Computed values

KOsBr6 (R-3m), at 1 GPa | DFT-PBEsol | maximum site-projected spin moment: 1.735 Bohr magnetons